## gaseous CoI(CO)3, name: tricarbonyliodocobalt
ωB97X-D3(BJ) results
remark: a ground state's spin is unsure
Co-I distance: 2.458 Å
Co-C distance (center to ligand): 1.919 Å
C-Co-C angle: 101 degrees
C-Co-I angle: 117 degrees